Simulation summary

| Crystal | Symmetry | System | Functional | Remark | Result | observed |
|---|---|---|---|---|---|---|
| ordered Cd0.25Zn0.75O | Pm | -1.5% biaxial strain in the (001) plane | r2SCAN meta-GGA | doubtful: it includes the strain energy of another functional's geometry | strain energy per atom -3.967 meV/atom | - |
| molybdenum disulfide | - | freestanding sheet, +2.4% biaxial strain in its plane | HSE06@PBE | - | calculated band gap 1.6 eV | - |
| ordered GaP0.8As0.2 | Imm2 | - | HSE06@PBE | - | calculated band gap 2.1 eV | GaP0.8As0.2 (alloy, F-43m): band gap 2.06 eV (polycrystal, indirect, photovoltaic and luminescence) |
| wurtzite AlP | P63mc | - | DFT (PBE) | - | static εr 10 | AlP (F-43m): static permittivity 9.8 (300 K) |
| Cs2NaAuCl6 | I4/mmm | +2.4% biaxial strain in the (110) plane | DFT (PBE) | - | volume per atom 34 Å³/atom | - |
| ordered Sn0.125Si0.875 | P-43m | -0.5% biaxial strain in the (001) plane | DFT-LDA | - | volume per atom 21 Å³/atom | - |
| vanadium pentasulfide | Cmmm | started as P2/m | DFT (PBE) | - | magnetic moment 0.1 μB/atom | - |
| half-Heusler LiMgP | F-43m | +1% uniaxial strain along [110], other dimensions held | HSE06@PBE | - | calculated minimum direct band gap 3.267 eV | - |